Computed values

Q: What does hybrid DFT (HSE06) give for Al6S2OSe6 (space group Imm2, no. 44)?
A: The density is 3.284 g/cm³, the mean distance to the nearest neighbour is 2.178 Å, the lattice constant a is 11.22 Å, the lattice constant b is 11.46 Å, the lattice constant c is 5.626 Å and the mean distance from S to its 2 nearest neighbours is 2.181 Å.

Q: What does DFT-PBEsol give for Sn3PtTe8 (space group P-3m1)?
A: The density is 7.646 g/cm³, the mean distance to the nearest neighbour is 2.846 Å, the lattice constant a is 8.405 Å, the lattice constant c is 5.580 Å, the mean distance from Pt to its 6 nearest neighbours is 2.731 Å and the mean distance from Sn to its 6 nearest neighbours is 3.003 Å.

Task: estimate the hybrid DFT (HSE06) result for CoSbP (space group P2_1/c, no. 14).
Answer: density 7.404 g/cm³, mean distance to the nearest neighbour 2.306 Å, lattice constant a 5.973 Å, lattice constant b 5.911 Å, lattice constant c 5.979 Å and β of the conventional cell 115.9 °

Task: estimate the DFT (r2SCAN) result for the nickel palladium boride Ni5Pd3B4 (space group Cm, no. 8).
Answer: density 8.640 g/cm³, mean distance to the nearest neighbour 2.056 Å, lattice constant a 7.930 Å, lattice constant b 6.315 Å, lattice constant c 6.186 Å and β of the conventional cell 125.5 °

Q: What does hybrid DFT (HSE06) give for Mg2Hg4MnZnTe8 (space group I-42m)?
A: The density is 6.131 g/cm³, the mean distance to the nearest neighbour is 2.768 Å, the lattice constant a is 6.481 Å, the lattice constant c is 25.69 Å, the mean distance from Zn to its 4 nearest neighbours is 2.682 Å and the mean distance from Mn to its 4 nearest neighbours is 2.773 Å.

Q: What does DFT-PBEsol give for SnSeTe (space group C2, no. 5)?
A: The density is 5.859 g/cm³, the mean distance to the nearest neighbour is 2.667 Å, the lattice constant a is 13.16 Å, the lattice constant b is 6.274 Å, the lattice constant c is 4.725 Å and the β of the conventional cell is 109.0 °.

Q: What does DFT-PBEsol give for Ag2Ga4As2SeS3 (space group C2, no. 5)?
A: The density is 5.126 g/cm³, the mean distance to the nearest neighbour is 2.383 Å, the lattice constant a is 5.508 Å, the lattice constant b is 17.50 Å, the lattice constant c is 5.509 Å and the β of the conventional cell is 90.55 °.

Task: estimate the DFT (r2SCAN) result for the indium gallium sulfide InGaS2 (space group I4/mcm, no. 140).
Answer: density 4.399 g/cm³, mean distance to the nearest neighbour 2.487 Å, lattice constant a 7.851 Å, lattice constant c 6.090 Å and mean distance from S to its 2 nearest neighbours 2.301 Å

Q: What does hybrid DFT (HSE06) give for Fe2AsPSe2 (space group P21)?
A: The density is 7.041 g/cm³, the mean distance to the nearest neighbour is 2.295 Å, the lattice constant a is 5.749 Å, the lattice constant b is 5.765 Å, the lattice constant c is 5.804 Å and the β of the conventional cell is 113.0 °.

Task: estimate the DFT (r2SCAN) result for intermetallic Ta3WCo6 (space group P1, no. 1).
Answer: density 13.88 g/cm³, mean distance to the nearest neighbour 2.387 Å, lattice constant a 4.917 Å, lattice constant b 4.926 Å, lattice constant c 6.447 Å and mean distance from Ta to its 8 nearest neighbours 2.601 Å

Task: estimate the DFT-PBEsol result for Mg3ZnO4 (space group Cmmm).
Answer: density 4.450 g/cm³, mean distance to the nearest neighbour 2.101 Å, lattice constant a 5.971 Å, lattice constant b 8.451 Å, lattice constant c 2.992 Å and mean distance from Mg to its 6 nearest neighbours 2.106 Å

Task: estimate the DFT (r2SCAN) result for the cadmium mercury telluride Cd2HgTe3 (space group Cmc2_1, no. 36).
Answer: density 6.321 g/cm³, mean distance to the nearest neighbour 2.840 Å, lattice constant a 13.90 Å, lattice constant b 8.027 Å, lattice constant c 7.610 Å and mean distance from Cd to its 4 nearest neighbours 2.840 Å